[r2SCAN meta-GGA] YPdGe (F-43m), (110) facet, film thickness 9.1 Å (remark: doubtful): density of states within about 0.2 eV of the Fermi level = 0.409 states/eV per atom